First-principles data

| Compound | Space group | Case | Theory | Remark | Result |
|---|---|---|---|---|---|
| Ir(111) surface with a 1/4 ML (2×2) oxygen overlayer in fcc hollow sites | - | C atom (bonded to O and Co; one of 2 alike) of intact adsorbed Co(CO)3(NO), surface coverage 0.98 nm⁻² | r²SCAN+rVV10 | partly dissociated, with a bond stretched by over 18%; at best metastable, as a reacted form is lower | bond distance R(C–O) 1.14 Å; bond distance R(C–Co) 1.77 Å; vertical position with respect to the top non-H surface atom prior to adsorption 1.9 Å |
| hexagonal zirconium diboride | P6/mmm | Na_Zr defect | DFT (r2SCAN) | - | q_Bader(Na) 0.79 e; Na site moment, m(Na) 0 μ_B; Ω_rel 0.3 Å³; shortest Na-B interatomic distance 2.55 Å; shortest Na-Zr interatomic distance 3.15 Å |
| HfSiO4 | I41/amd | Al on Si's site next to interstitial H, in its lowest form at each charge | DFT (r2SCAN) | the pair may not be bound; not checked against measurements | algebraically smallest eigenvalue of P_ij, the elastic dipole tensor, in the -2 charge state with E_F at the valence-band edge (positive if the crystal expands) 6.8 eV; P_2 (principal elastic dipole components ordered P_1 ≤ P_2 ≤ P_3, positive = expansive), q = -2, E_F = E_VBM 10.7 eV; largest eigenvalue of the defect force-dipole tensor at charge -2, with the Fermi level at the valence band edge (positive when the defect expands the lattice) 27.3 eV |
| amorphous In-Ga-Zn oxide (In:Ga:Zn = 1:2:1) | - | O atom (of a hydroxyl; neighbours In at 2.15 Å (which has 6 O), In at 2.36 Å (6 O), In at 2.47 Å (6 O); H at 0.972 Å; 0.97 Å from the defect) at interstitial H (charge -1; as a hydroxyl; nearest metals In at 2.7 Å, In at 2.9 Å, Ga at 3.1 Å, Ga at 3.2 Å and In at 3.2 Å) | DFT (r2SCAN) | not checked against measurements; a learned potential made the glass; metals trap two of the electrons, and in HSE06 such forms are almost never as stable as charge +1; includes a lasting rearrangement of the glass; without the cell's charged background, about 0.2 eV higher per unit of positive charge; with the core hole its sign may differ | initial-state ΔBE(O 1s) vs. the O mean in the defect-free film 0.48 eV; O 1s BE shift (initial state only, same atom, defective minus pristine) 0.85 eV |
| SiH3Cl adsorbed on Ru/Si-terminated CsCl-type RuSi(110) precovered with 14.4 Si per nm² | - | 0.97 nm² cell | rev-vdW-DF2 | this method missed its lab check on clean surfaces; an adsorbed state may be short-lived; it may split as it lands; it binds differently on the clean surface | ΔΔE_ads vs. clean surface (positive = weaker binding) 1.37 eV |
| a single Sb adatom on monolayer WS2 | - | - | DFT-PBEsol | the same calculation in r2SCAN+rVV10 missed its lab check on barriers; a closer site of lower spin may have been missed | minimum activation energy for surface diffusion by hopping 0.032 eV |
| H interstitial in amorphous In-Al-O (In:Al = 2:1) | - | charge state +1, OH group bound to Al (1.98 Å) and In (2.12 Å) through O, H···O distance to the next O 1.96 Å | DFT (r2SCAN) | a learned potential made the glass; this method's wavenumbers just missed their lab check | harmonic O-H stretching frequency 3562 cm⁻¹; length of the O–H bond 0.974 Å; Bader atomic charge of H 0.60 e |
| an extra Ga atom in amorphous HfO2 | - | charge +1, Fermi level at mid-gap, mean over cells' lowest sites | r²SCAN+rVV10 on r²SCAN geometries | not checked against measurements; a learned potential made the glass; the glass settled further in some cells | E_sol (ref. bulk Ga) 0.63 eV; solution energy referenced to the isolated Ga atom -2.40 eV |